Simulation summary

Crystal & Functional & Remark & Thermochemical threshold energy at 0 K [eV] \\
\hline
the gas-phase ion-pair formation e⁻ + Bi(vinyl)3 → Bi(vinyl)2⁺ + C2H3⁻ + e⁻ & ωB97M-V//ωB97X-D3(BJ) & not checked against measurements & 8.69 \\